We ran r2SCAN+rVV10 on a slab model of the orthorhombic Pca21 Hf₀.₅Zr₀.₅O₂ (100) surface (free-standing, 6 cation layers) (polar axis c, Hf and Zr in alternate planes, 1×2 cell, bare, doped with 2 In for Hf and 1 O vacancy per 51 Å² cell, dopants in the outermost cation layer at the face with the lower vacuum level before doping) (remark: not checked against measurements; the doped film is only metastable) and found that its In incorporation energy per In (bixbyite In₂O₃ in, monoclinic HfO₂ out) is 0.163 eV per In and its Δ(ΔE_vac) on doping (higher minus lower vacuum-level face of the undoped film) is 0.17 eV.